First-principles data

Crystal & Symmetry & Case & Functional & Formation energy [eV] \\
\hline
rhombohedral BaFe2KO6 & R-3m & neutral oxygen monovacancy (VO), O-rich & r2SCAN+U & 0.23 \\
TaO(AsO4) & Pca21 & neutral O vacancy, O-rich & r2SCAN & 2.28 \\
SnSi2O6 & C2 & neutral O vacancy, O-rich & r2SCAN & 3.80 \\
tetragonal KMnO4 (potassium permanganate) & I-42m & neutral oxygen monovacancy (VO), O-rich & r2SCAN & 2.16 \\